HfZrSe4 (space group I-4m2), (100) surface, 10.5 Å film / DFT-HSE06 / ionization potential (IP) 6.24 eV
Y2TaNbO8 (space group P2) / DFT-r2SCAN / ΔH_f -3.56 eV/atom
SSe₅W₃, Sb(Se) defect (site 2 of 3) in a sheet, 1/20 substitution / DFT-PBEsol / lattice constant a 5.627 angstrom / geometric thickness (center to center of the outermost atoms) 3.747 angstrom / mean dopant-site bond length (CN = 3) 2.762 angstrom / relative change in area per atom 0.035 %
Al₃Si (space group P6₃/mmc) / DFT (LDA) / density of states N(E) averaged over approximately E_F ± 0.4 eV 0.437 states/eV per atom / maximum zone-centre vibrational frequency of the computational cell 355.0 1/cm